{"formula": "clean TiN(100) surface", "case": "dicobalt hexacarbonyl tert-butylacetylene adsorbed on a full inhibitor layer of butanethiol (bound by BuSH → C4H9S* + ½ H2; 5.6 per nm²), less one molecule per cell,, A = 1.78 nm² per cell", "xc": "optB88-vdW//r2SCAN+rVV10", "remark": "not checked against measurements; its electronic state is in doubt; the reference layer relaxed to a lower form", "molecular adsorption energy (negative if bound) [eV]": -0.80}
{"formula": "clean (110) surface of tungsten", "case": "reaction HfCp(NMe2)3 → Hf(C5H5)(NMe2)2* + NMe2* (HfCp(NMe2)3 = (cyclopentadienyl)tris(dimethylamido)hafnium) at a full inhibitor layer of aniline (bound by aniline → C6H6N* + ½ H2; 2.7 per nm²), lateral cell area 1.48 nm², under 10 Pa of gas", "xc": "transition-state theory on r2SCAN+rVV10", "remark": "not checked against measurements; a structure isn't fully relaxed; from a constrained structure, not a true saddle; with estimated vibrations", "log10 of the prefactor of the reaction from the adsorbed state in s⁻¹ (250 °C)": 8.2, "log10 of the rate constant of the reaction from the adsorbed state in s⁻¹ (250 °C)": -30.5}
{"formula": "clean (111) surface of copper", "case": "reaction [C3H7O]* + HfCp(NMe2)3 → NMe2* + [C3H7O]Hf(C5H5)(NMe2)2 (HfCp(NMe2)3 = (cyclopentadienyl)tris(dimethylamido)hafnium) at a full inhibitor layer of isopropanol (bound by iPrOH → C3H7O* + ½ H2; 3.4 per nm²), A = 1.48 nm² per cell", "xc": "r2SCAN+rVV10", "remark": "an unconfirmed saddle", "Bader charge of the reacting Cu atom at the transition state [e]": 0.13, "Bader charge of the reacting O atom at the transition state [e]": -1.24, "Bader charge of the reacting Hf atom at the transition state [e]": 2.46, "Bader charge of the reacting N atom at the transition state [e]": -1.14}
{"formula": "monoclinic HfO2(001) after amination to coverages of 3.8 nm⁻² bridging NH2 and 3.8 nm⁻² bridging OH", "case": "tetrakis(dimethylamido)hafnium adsorbed, lateral cell area 1.06 nm², under 10 Pa of gas", "xc": "transition-state theory on ωB97M-V//r2SCAN+rVV10", "remark": "not checked against measurements; crowded by its periodic images; the slab has a lower form", "log10 of the equilibrium fractional coverage by the intact molecule, ignoring reactions (250 °C)": -3.2}
{"formula": "hydroxylated monoclinic ZrO2(-111), with 4.5 bridging OH per nm², carrying the product of O-H* + Mo(MeCp)(CO)2(NO) → O-Mo(CO)2(NO)* + MeCpH", "case": "reaction Mo(CO)2(NO)* + H2 → MoH(CO)2(NO)* + H* (with that H on an atom that held the fragment), A = 1.33 nm² per cell", "xc": "rev-vdW-DF2//r2SCAN+rVV10", "remark": "not checked against measurements; the reference surface relaxed to a lower form", "activation barrier (from the adsorbed state) [eV]": 0.56, "transition-state energy (relative to the separated reactants) [eV]": 0.49, "reaction energy (from the separated reactants to the adsorbed products) [eV]": -0.71}
{"formula": "a-Al2O3 slab with 7.2 surface OH per nm²", "case": "reaction O-H* + MoO2Cl2 → O-MoO2Cl* + HCl at a full inhibitor layer of trimethoxy(phenyl)silane (bound by SiPh(OMe)3 + H* → SiC8H11O2* + CH4O; 1.8 per nm²), lateral cell area 1.11 nm², under 10 Pa of gas", "xc": "transition-state theory on ωB97M-V//r2SCAN+rVV10", "remark": "not checked against measurements; one patch of a glass that a learned potential made; the slab has a lower form; with estimated vibrations", "log10 of the net rate per site in s⁻¹, ignoring competing reactions (250 °C)": -0.4, "log10 of the net rate per site in s⁻¹, ignoring competing reactions (400 °C)": -0.7, "log10 of the net rate per site in s⁻¹, ignoring competing reactions (550 °C)": -0.8}
{"formula": "clean NiAl(110) surface", "case": "tetrakis(tert-butoxo)hafnium adsorbed, lateral cell area 0.92 nm², under 10 Pa of gas", "xc": "transition-state theory on rev-vdW-DF2//r2SCAN+rVV10", "remark": "not checked against measurements; crowded by its periodic images", "log10 of the equilibrium fractional coverage by the intact molecule, ignoring reactions (250 °C)": -6.0}
{"formula": "(0001)-oriented β-Si3N4 surface functionalized with chlorine at 6.0 atoms/nm² and NH at 6.0 groups/nm²", "case": "reaction N-H* + RuO4 → N-RuO3(OH)*, A = 1.50 nm² per cell", "xc": "optB88-vdW//r2SCAN+rVV10", "remark": "r2SCAN+rVV10 missed its lab check on barriers", "activation barrier (from the adsorbed state) [eV]": 2.98, "transition-state energy (relative to the separated reactants) [eV]": 2.66}
{"formula": "clean (0001) surface of ruthenium", "case": "reaction CoCp2 → C10H9Co* + H* (by C-H scission; CoCp2 = bis(cyclopentadienyl)cobalt) at a full inhibitor layer of (dimethylamino)trimethylsilane (bound by SiMe3(NMe2) → SiC5H14N* + ½ H2; 1.9 per nm²), A = 1.57 nm² per cell", "xc": "optB88-vdW//r2SCAN+rVV10", "remark": "not checked against measurements; an unconfirmed saddle; the inhibitors move aside, over an unknown barrier", "transition-state energy (relative to the separated reactants) [eV]": -0.13, "activation barrier (from the adsorbed state) [eV]": 0.61, "shift of the transition-state energy by the inhibitor (inhibited less uninhibited surface, each at its best site) [eV]": 1.15}
{"formula": "bare cubic TaN(100), distorted", "case": "reaction Mo(C6H6)2 → C12H11Mo* + H* (by C-H scission, on the surface's metal atoms), 1.54 nm² cell", "xc": "optB88-vdW//r2SCAN+rVV10", "remark": "r2SCAN+rVV10 missed its lab check on barriers; a structure isn't fully relaxed; its electronic state is in doubt; the ideal slab's distortion is peculiar to this cell; the saddle may be that of another motion", "transition-state energy (relative to the separated reactants) [eV]": 0.56}
{"formula": "clean (111) surface of platinum", "case": "tricarbonyl(trimethylenemethane)ruthenium adsorbed on a full inhibitor layer of 3-hexyne (bound by hexyne → C6H9* + ½ H2; 3.0 per nm²), less one molecule per cell,, lateral cell area 1.67 nm², under 10 Pa of gas", "xc": "transition-state theory on rev-vdW-DF2//r2SCAN+rVV10", "remark": "not checked against measurements; it binds more strongly between the inhibitors; rates may be too high at low temperature; with estimated vibrations", "log10 of the equilibrium fractional coverage by the intact molecule, ignoring reactions (250 °C)": -13.9}
{"formula": "clean (110) surface of molybdenum", "case": "reaction [C4H9S]* + InMe3 → Me* + [C4H9S]InMe2* (InMe3 = trimethylindium) at a full inhibitor layer of butanethiol (bound by BuSH → C4H9S* + ½ H2; 5.9 per nm²), less one molecule per cell,, A = 1.54 nm² per cell", "xc": "optB88-vdW//r2SCAN+rVV10", "remark": "not checked against measurements; from a constrained structure, not a true saddle; the top may be a constrained point on the way into the layer", "transition-state energy (relative to the separated reactants) [eV]": 0.21}
{"formula": "a-SiO2 slab with 4.1 surface OH per nm²", "case": "reaction [C4H10O2Si]H* + Ru(EtCp)2 → [C4H10O2Si]Ru(EtCp)* + EtCpH (Ru(EtCp)2 = bis(ethylcyclopentadienyl)ruthenium) at a full inhibitor layer of butyltrihydroxysilane (bound by Si(nBu)(OH)3 + H* → SiC4H11O2* + H2O; 2.8 per nm²), lateral cell area 1.45 nm², under 10 Pa of gas", "xc": "transition-state theory on r2SCAN+rVV10", "remark": "not checked against measurements; one patch of a glass that a learned potential made; the slab has a lower form; with estimated vibrations", "log10 of the net rate per site in s⁻¹, ignoring competing reactions (150 °C)": -17.6, "log10 of the net rate per site in s⁻¹, ignoring competing reactions (250 °C)": -14.7, "log10 of the net rate per site in s⁻¹, ignoring competing reactions (350 °C)": -12.9}
{"formula": "OH/4H-SiC(0001) (one OH on every first-layer Si)", "case": "reaction O-H* + Hf(OtBu)4 → O-Hf(OtBu)3* + tBuOH (Hf(OtBu)4 = tetrakis(tert-butoxo)hafnium), lateral cell area 1.80 nm², under 10 Pa of gas", "xc": "transition-state theory on HSE06-D3(BJ)//r2SCAN+rVV10", "remark": "r2SCAN+rVV10 missed its lab check on sticking probabilities; on the hexagonally stacked one of this polytype's two terraces", "log10 of the net rate per site in s⁻¹, ignoring competing reactions (150 °C)": -4.0, "log10 of the net rate per site in s⁻¹, ignoring competing reactions (250 °C)": -4.6, "log10 of the net rate per site in s⁻¹, ignoring competing reactions (350 °C)": -5.0, "log10 of the net rate per site in s⁻¹, ignoring competing reactions (450 °C)": -5.3}
{"formula": "AlN(0001), with NH2 on three in four of the top Al atoms and NH3 on the rest, carrying the product of N-H* + Ru(EtCp)(NC4H4) → N-Ru(EtCp)* + pyrrole", "case": "reaction Ru(EtCp)* + H2 → RuH* + EtCpH, A = 1.00 nm² per cell", "xc": "HSE06-D3(BJ)//r2SCAN+rVV10", "remark": "not checked against measurements; the polar slab has an unscreened field; the precursor's own reaction is doubtful", "reaction energy (from the separated reactants to the adsorbed products) [eV]": 1.03, "reaction energy (from the separated reactants to the separated products) [eV]": 3.01, "desorption energy of the gaseous product [eV]": 1.98}
{"formula": "wz-CoO(0001) with 5.7 bridging OH nm⁻², as a model of the native oxide on cobalt", "case": "reaction O-H* + MoO2Br2 → O-MoO2Br* + HBr, A = 1.40 nm² per cell", "xc": "r2SCAN+rVV10", "remark": "other bonds change too", "length of the new Mo-O bond in the product [Å]": 1.74}
{"formula": "model native oxide of W: a-WO3, 4.1 OH nm⁻²", "case": "reaction Ru(chd)(CO)3 → C9H7O3Ru* + H* (by C-H scission; Ru(chd)(CO)3 = tricarbonyl(1,3-cyclohexadiene)ruthenium), A = 1.46 nm² per cell", "xc": "rev-vdW-DF2//r2SCAN+rVV10", "remark": "not checked against measurements; one patch of a glass that a learned potential made; the product isn't quite the equation's", "reaction energy (from the separated reactants to the adsorbed products) [eV]": 0.48}
{"formula": "H-capped germanium (100)-(2×1) surface, one H on each atom of the dimers", "case": "reaction MoO2Cl2 → MoO2Cl2* (in which the surface's Ge-Ge bond parts), A = 1.28 nm² per cell", "xc": "HSE06-D3(BJ)//r2SCAN+rVV10", "remark": "r2SCAN+rVV10 missed its lab check on barriers", "activation barrier (from the adsorbed state) [eV]": 1.38, "transition-state energy (relative to the separated reactants) [eV]": 0.71}
{"formula": "NH2/H-terminated Si(100)-(2×1) (one of each per dimer, all NH2 on the same side of the dimer row)", "case": "reaction [C4H9S]* + MoCl5 → Cl* + [C4H9S]MoCl4 at a full inhibitor layer of butanethiol (bound by BuSH + NH2* → C4H9S* + NH3; 3.4 per nm²), A = 1.18 nm² per cell", "xc": "r2SCAN+rVV10", "reacting Mo-S distance at the transition state [Å]": 2.36, "reacting Cl-Si distance at the transition state [Å]": 2.52, "reacting Mo-Cl distance at the transition state [Å]": 2.48, "reacting S-Si distance at the transition state [Å]": 2.85}
{"formula": "clean (0001) surface of cobalt", "case": "reaction Ru(acac)2(CO)2 → Ru(acac)2(CO)* + CO* (Ru(acac)2(CO)2 = bis(acetylacetonato)dicarbonylruthenium), A = 1.47 nm² per cell", "xc": "optB88-vdW//r2SCAN+rVV10", "remark": "r2SCAN+rVV10 missed its lab check on barriers", "transition-state energy (relative to the separated reactants) [eV]": -1.13}
{"formula": "La2O3(0001) (hexagonal, hydroxylated, 10.0 OH/nm²)", "case": "reaction O-H* + HfCp(NMe2)3 → O-Hf(NMe2)3* + CpH (HfCp(NMe2)3 = (cyclopentadienyl)tris(dimethylamido)hafnium), lateral cell area 1.20 nm², under 10 Pa of gas", "xc": "transition-state theory on r2SCAN+rVV10", "remark": "this method missed its lab check on sticking probabilities; a lower path may exist; includes a rearrangement of the surface; other bonds change too; the slab has a lower form; the surface has many forms, and lower ones may exist; with estimated vibrations", "log10 of the prefactor of the reaction from the adsorbed state in s⁻¹ (250 °C)": 13.5, "log10 of the rate constant of the reaction from the adsorbed state in s⁻¹ (250 °C)": 6.6}
{"formula": "amorphous Ta2O5 with 4.7 OH per nm², carrying the product of O-H* + Ru(EtCp)(NC4H4) → O-Ru(EtCp)* + pyrrole", "case": "H2 adsorbed, 1.27 nm² cell", "xc": "HSE06-D3(BJ)//r2SCAN+rVV10", "remark": "not checked against measurements; one patch of a glass that a learned potential made; the slab has a lower form", "molecular adsorption energy (negative if bound) [eV]": -0.38}
{"formula": "bare TiSi2(001) in the C54 phase", "case": "H2 adsorbed on a full inhibitor layer of acetic acid (bound by AcOH → C2H3O2* + H*; 3.2 per nm²), A = 1.57 nm² per cell", "xc": "r2SCAN+rVV10", "remark": "the slab has a lower form", "change in the cell's dipole moment on adsorption (positive if its positive end points outward) [e Å]": 0.00, "change in work function on adsorption [eV]": 0.01, "zero-point correction to the adsorption energy [eV]": 0.06, "harmonic entropy of adsorption (250 °C, 1 bar) [J/(mol K)]": -76}